Simulation summary

Formula & Symmetry & Case & Functional & Result \\
\hline
Sr2Ru2O7 & No. 36 & - & DFT-r2SCAN & magnetic moment 0.00 μB per atom \\
copper(II) sulphide(110) surface & No. 216 & - & DFT-r2SCAN & surface energy 0.59 J/m² \\
zinc-blende GeSi & F-43m & temperature: 300 & Boltzmann equation in r2SCAN & mean lattice thermal conductivity in r2SCAN at 300 K 136.2 W/(m K); lattice thermal conductivity in its worst direction at 300 K by the Boltzmann equation in r2SCAN 136.20 W/(m K); ratio of the best direction's lattice thermal conductivity to the worst's at 300 K by the Boltzmann equation in r2SCAN 1.00; mean width of the phonons, as a share of their frequency, at 300 K by the Boltzmann equation in r2SCAN 0.16 %; share of the lattice thermal conductivity that is tunnelling between modes at 300 K by the Boltzmann equation in r2SCAN 0.23 % \\
CsAg3Hg2SnAs4Te2Se10 & No. 5 & temperature: 300 & r2SCAN+rVV10 & lattice thermal conductivity along c at 300 K by the Boltzmann equation in r2SCAN 0.29 W/(m K) \\
LaAg4Zn4In4 & No. 140 & - & DFT-r2SCAN & magnetic moment 0.00 μB per atom \\
Ag2ZnTiTe4 & No. 121 & temperature: 600, bands: hse06, carriers: holes, doping: 19 & r2SCAN's bands fitted to HSE06's (with spin-orbit coupling) & band gap of the bands used, in HSE06 with spin-orbit coupling 0.90 eV \\
aluminum fluoride oxide & No. 187 & - & DFT-r2SCAN & bulk modulus 182 GPa \\
Cs3SrSiS4I & P21/c & - & DFT-r2SCAN & density 3.58 g/cm³; energy above competing phases 19 meV/atom; cohesive energy 3.79 eV/atom \\
Cs2ZnSnTe4 & No. 121 & - & r2SCAN+rVV10 & bulk modulus 20 GPa \\
BeGeS2Cl2 & I-42d & - & DFT-r2SCAN & shear modulus 9 GPa; Young's modulus 21 GPa \\
LaIr2Sn2 & No. 129 & - & HSE06, intrinsic part, bands filled at 300 K & spin Hall conductivity in HSE06 226 ħ/e S/cm; spin Hall conductivity in HSE06 with the spin along its own flow 103 ħ/e S/cm \\
Hf2ZrB4N & R-3m & (01-15) surface & DFT-r2SCAN & work function 3.48 eV \\
Gd3GaO6 & No. 36 & - & DFT-HSE06 & calculated least direct gap 5.43 eV; calculated band gap with spin-orbit coupling 5.26 eV \\
MgIn2SnO6 & No. 146 & - & HSEsol & magnetic moment 0.00 μB per atom \\
V5WSi2 & Pmn21 & - & DFT-r2SCAN & magnetic moment 0.00 μB per atom \\
MnPdPt2O6 & P2/m & - & r2SCAN+U & largest atomic moment 3.39 μB; magnetisation 0.34 T; size of the spin polarisation at Fermi level 84 %; lead of parallel spins over the best other order 14 meV per magnetic atom \\